crystal; functional; remark; reaction energy with each species adsorbed separately [eV]
decomposition of adsorbed Ir(CO)₂ to adsorbed Ir(CO) and adsorbed CO on the Ir(211) surface; RPBE//rev-vdW-DF2; this method puts whole depositions too far uphill; -0.48
the reaction RuO(CH2CHCHCH2)* → Ru(CH2CHCHCH2)* + O* on Ru(0001); r2SCAN+rVV10//rev-vdW-DF2; this method puts whole depositions too far uphill; -0.33